Task: estimate the r²SCAN result for Au2 Ge1 Sb1 (R-3m, no. 166).
Answer: unscreened Drude plasma energy 8.97 eV, lowest principal unscreened plasma frequency 8.44 eV, lowest bulk plasmon energy 10.17 eV, plasmonic quality factor −ε_1/ε_2 at 633 nm 1.2, fraction of incident sunlight absorbed by an opaque specimen 16 % and luminous transmittance T_lum for a 10 nm thin film 15 %